Calculated properties

reaction MoCp(NO)* → Mo(Cp)* + NO* on Mo(321) | harmonic transition-state theory on rev-vdW-DF2 (remark: this method missed its lab check on barriers; a lower path, on which other bonds change too, may exist) | log10 of the forward rate constant in s⁻¹ (200 °C) 4.7 | log10 of the forward rate constant in s⁻¹ (300 °C) 6.4 | log10 of the forward rate constant in s⁻¹ (400 °C) 7.5 | log10 of the backward rate constant in s⁻¹ (300 °C, per site at unit coverages) 7.2